First-principles data

| Compound | Symmetry | Case | Theory | Result |
|---|---|---|---|---|
| La1 O6 W2 | P4/mmm | - | DFT-r2SCAN | net moment 0.00 μB/atom |
| Lu1 O6 Sb1 Sn1 | P312 | temperature: 300, carriers: electrons, doping: 19 | DFT-r2SCAN | electronic permittivity, as AMSET was given it 3.8; static permittivity, as AMSET was given it 11.8; polar phonon's effective energy 55 meV; longitudinal modulus, as AMSET was given it 275 GPa |
| Hg2 Lu1 Na1 O4 | Pmma | - | DFT-r2SCAN | density 8.41 g/cm³; cohesive energy 3.95 eV/atom |
| NbI2Cl3 | C2221 | - | r2SCAN+rVV10 | energy of formation -1.13 eV/atom |